{"compound": "Cd3Se5Sn3Te", "space_group": "P3m1, #156", "system": "fixed Sn3Ge3Se5Te cell", "method": "DFT (PBEsol)", "mean distance to the nearest neighbour [Å]": 2.872, "mean distance from the Cd site to its 6 nearest neighbours [Å]": 2.850}
{"compound": "C4HfTaW2", "space_group": "C2/m, #12", "system": "biaxially strained by +1.6% in the (001) plane, cell otherwise fixed", "method": "r2SCAN meta-GGA", "mean distance to the nearest neighbour [Å]": 2.199, "shortest distance from W to its first shell of neighbours [Å]": 2.154, "longest distance from W to its first shell of neighbours [Å]": 2.364}
{"compound": "open-framework elemental silicon (Si24)", "system": "applied [010]–[100] shear of +1.12%", "method": "HSE06 hybrid DFT", "mean distance to the nearest neighbour [Å]": 2.336, "shortest distance from Si to its first shell of neighbours [Å]": 2.332, "longest distance from Si to its first shell of neighbours [Å]": 2.372}
{"compound": "HgCd3Se2Te2", "space_group": "R3m", "system": "on the lattice of HgZn3Se2Te2", "method": "r2SCAN meta-GGA", "mean distance to the nearest neighbour [Å]": 2.570, "mean distance from the Cd site to its 4 nearest neighbours [Å]": 2.599}
{"compound": "OSc6", "space_group": "P-31m, #162", "system": "biaxially strained by -3.6% in the (0001) plane, cell otherwise fixed", "method": "r2SCAN meta-GGA", "mean distance to the nearest neighbour [Å]": 2.211, "shortest distance from O to its first shell of neighbours [Å]": 2.211, "longest distance from O to its first shell of neighbours [Å]": 2.211}
{"compound": "Al3NiPtRh", "space_group": "P4mm, #99", "system": "under uniaxial strain of +2.4% in the [110] direction, other dimensions fixed", "method": "r2SCAN meta-GGA", "mean distance to the nearest neighbour [Å]": 2.545, "shortest distance from Pt to its first shell of neighbours [Å]": 2.638, "longest distance from Pt to its first shell of neighbours [Å]": 3.128}
{"compound": "C4H12I6O4Ta2", "space_group": "P-1", "system": "on the lattice of C4H12Br6O4Ta2", "method": "HSE06+D3", "mean distance to the nearest neighbour [Å]": 1.535, "mean distance from the I site to its first shell of neighbours [Å]": 2.730}
{"compound": "MgO4Ti2 spinel", "space_group": "Fd-3m, #227", "system": "biaxially strained by -3.6% in the (111) plane, cell otherwise fixed", "method": "r2SCAN meta-GGA", "mean distance to the nearest neighbour [Å]": 1.921, "shortest distance from Ti to its first shell of neighbours [Å]": 2.006, "longest distance from Ti to its first shell of neighbours [Å]": 2.013}
{"compound": "Ag3Au3O4", "space_group": "R-3m", "system": "+3.6% uniaxial strain along [0001], other dimensions held", "method": "r2SCAN meta-GGA", "mean distance to the nearest neighbour [Å]": 2.024, "shortest distance from Ag to its first shell of neighbours [Å]": 2.027, "longest distance from Ag to its first shell of neighbours [Å]": 2.027}
{"compound": "As3Ga2In3Sb2", "space_group": "Imm2, #44", "system": "under uniaxial strain of +3% in the [010] direction, other dimensions fixed", "method": "r2SCAN meta-GGA", "mean distance to the nearest neighbour [Å]": 2.639, "shortest distance from Ga to its first shell of neighbours [Å]": 2.540, "longest distance from Ga to its first shell of neighbours [Å]": 2.688}
{"compound": "Magnéli phase O17V9", "system": "-0.75% (001) biaxial strain", "method": "r2SCAN meta-GGA", "remark": "doubtful: the cells may differ in a second way, such as a distortion that only some of them made, so their differences needn't come from the stated change", "mean distance to the nearest neighbour [Å]": 1.849, "shortest distance from O to its first shell of neighbours [Å]": 1.724, "longest distance from O to its first shell of neighbours [Å]": 2.147}
{"compound": "Al3CoSi2Y3", "space_group": "P-62m, #189", "system": "applied [0001]–[1-100] shear of +4.5%", "method": "r2SCAN meta-GGA", "mean distance to the nearest neighbour [Å]": 2.666, "shortest distance from Co to its first shell of neighbours [Å]": 2.549, "longest distance from Co to its first shell of neighbours [Å]": 2.776}